Simulation summary

Within r2SCAN, GaAl3P4 (P-43m, #215) is found to have a mixing enthalpy with respect to F-43m GaP and F-43m AlP of 2.593 meV atom⁻¹.